HSE predicts that MgPH in C2 (carriers: holes) has a smallest eigenvalue of the HSE06 hole effective mass tensor of 0.40 m_0, a largest eigenvalue of the HSE06 hole effective mass tensor of 15.19 m_0, an assured DOS mass md* for holes from HSE06 of 2.43 m_0, a hole Fermi surface complexity factor (HSE06) of 4.3, an assured p-type complexity factor at the HSE06 level of 2.2 and a minimum vertical separation between the two highest valence bands near the VBM (HSE06) of 0.02 eV.

r²SCAN+rVV10 predicts that the (10-10) surface plane of Mg₇TeI₁₂ in R-3 has a surface energy of 0.28 J/m².

r²SCAN+rVV10 gives the potassium lanthanum telluride KLaTe₂ in R-3m a calculated band gap of 1.92 eV.

r²SCAN gives the (001) surface plane of bismuth iridium molybdenum oxide Bi₅Ir₃Mo₁₂O₄₈ in P1 (on: cation) an energy change upon H₂O adsorption on a metal or metalloid ion of -1.67 eV, an energy change upon NH₃ adsorption on a metal or metalloid ion of -2.58 eV and an adsorption energy difference (H₂O minus NH₃) at a metal or metalloid cation site of 0.91 eV.